Computed values

PBE0-D3(BJ)//ωB97X-D3(BJ) run on gas-phase dissociative ionization e⁻ + Si(nPr)Cl3 → Si(nPr)Cl2 + Cl⁺ + 2 e⁻ (remark: not checked against measurements) finished: reaction threshold energy from thermochemistry at 0 K = 17.66 eV
B2GP-PLYP-D3(BJ)//ωB97X-D3(BJ) run on electron-impact ion-pair formation from gas-phase Ge(NH2) giving Ge⁺ + NH2⁻ (remark: not checked against measurements) finished: reaction threshold energy from thermochemistry at 0 K = 10.71 eV
ωB97M-V//ωB97X-D3(BJ) run on gas-phase dissociative ionization e⁻ + Mo(NtBu) → Mo⁺ + NtBu + 2 e⁻ (remark: not checked against measurements; unsure, as CCSD(T) disagrees; a ground state's spin is unsure) finished: reaction threshold energy from thermochemistry at 0 K = 10.25 eV
PBE0-D3(BJ)//ωB97X-D3(BJ) run on gas-phase dissociative electron attachment e⁻ + Ga(SMe)3 → Ga(SMe)2 + SMe⁻ (remark: not checked against measurements) finished: reaction threshold energy from thermochemistry at 0 K = 1.58 eV
B2GP-PLYP-D3(BJ)//ωB97X-D3(BJ) run on the gas-phase dissociative electron attachment e⁻ + MnO(OH) → Mn(OH)⁻ + O (remark: not checked against measurements) finished: reaction threshold energy from thermochemistry at 0 K = 2.94 eV
B2GP-PLYP-D3(BJ)//ωB97X-D3(BJ) run on reaction FeH(CO)2(g) + e⁻ → Fe(CO)2⁺(g) + H(g) + 2e⁻ (remark: not checked against measurements; a ground state's spin is unsure; spin-contaminated) finished: reaction threshold energy from thermochemistry at 0 K = 8.43 eV
CCSD(T)//ωB97X-D3(BJ) run on the gas-phase dissociative electron attachment e⁻ + SiF3(NHMe) → SiF2(NHMe) + F⁻ (remark: not checked against measurements) finished: reaction threshold energy from thermochemistry at 0 K = 3.74 eV
B2GP-PLYP-D3(BJ)//ωB97X-D3(BJ) run on the gas-phase ion-pair formation e⁻ + Ti(allyl)Cl3 → Ti(allyl)Cl2⁺ + Cl⁻ + e⁻ (remark: not checked against measurements) finished: reaction threshold energy from thermochemistry at 0 K = 7.63 eV
PBE0-D3(BJ)//ωB97X-D3(BJ) run on reaction ClO3(g) + e⁻ → ClO2⁺(g) + O⁻(g) + e⁻ (remark: not checked against measurements) finished: reaction threshold energy from thermochemistry at 0 K = 10.95 eV
PBE0-D3(BJ)//ωB97X-D3(BJ) run on gas-phase ion-pair formation e⁻ + Ga(CH2Ph)Cl2 → Ga(CH2Ph)Cl⁺ + Cl⁻ + e⁻ (remark: not checked against measurements) finished: reaction threshold energy from thermochemistry at 0 K = 7.46 eV
B2GP-PLYP-D3(BJ)//ωB97X-D3(BJ) run on the gas-phase ion-pair formation e⁻ + PCl2(SH) → PCl2⁺ + SH⁻ + e⁻ (remark: not checked against measurements) finished: reaction threshold energy from thermochemistry at 0 K = 8.98 eV
B2GP-PLYP-D3(BJ)//ωB97X-D3(BJ) run on reaction (COF)2(g) + e⁻ → CFCFO⁺(g) + O⁻(g) + e⁻, parent molecule: oxalyl fluoride (remark: not checked against measurements) finished: reaction threshold energy from thermochemistry at 0 K = 16.61 eV